Simulation summary

| Formula | Space group | Functional | Enthalpy of formation [eV per atom] |
|---|---|---|---|
| Cs₂NiP | P2₁/m | PBEsol | -0.34 |